1. ZrSnS$_{3}$Se (space group C2/m): HSE06 calculated band gap 0.74 eV
2. manganese tin sulfide (MnSnS$_{4}$) (space group P2/m), shear strain of +4.5% between the [010] and [001] directions: HSE06 (remark: doubtful) calculated band gap 0.42 eV
3. Ba$_{2}$OTe (space group P4/nmm), keeping the Sr$_{2}$OTe lattice: CAM-B3LYP calculated band gap 5.09 eV; vs measured: unstrained Ba2OTe (P4/nmm): optical gap 3.0 eV (approximate value)
4. PtAgC4N4 (space group Cmcm): HSE06+D3(BJ) calculated band gap 0.00 eV